First-principles data

crystal, symmetry, system, method, bulk modulus [GPa], experiment
Pt2In, Fd-3m, -, PET-OMAD-S (machine-learned potential), 165, -
AlYSc4N6, C2, -, PET-OMAD-S (machine-learned potential), 198, -
LuYCe2O6, Pm, -, MACE-MPA-0 (machine-learned potential), 120, -
L12 TiNi3, Pm-3m, -, DFT (PBEsol), 214, -
Zn3Nb, Pm-3m, with the lattice vectors of VZn3, DFT (PBEsol), 208, -
zinc-blende indium(III) antimonide, F-43m, -, DFT (PBE), 37, "bulk modulus = 46.9 GPa (298 K, adiabatic)"
InAlO3, R3c, -, MACE-MPA-0 (machine-learned potential), 167, -
Zn2SnHfO6, R3, -, MACE-MPA-0 (machine-learned potential), 131, -
GaInAs2, Cm, -, MACE-MPA-0 (machine-learned potential), 55, -
GaIn4P3As2, R3m, -, PET-MAD-S 1.6 (machine-learned potential), 62, -
TiWGe2Si2, P4mm, -, MACE-MPA-0 (machine-learned potential), 140, -
InScN2, R-3m, -, DFT-LDA, 210, -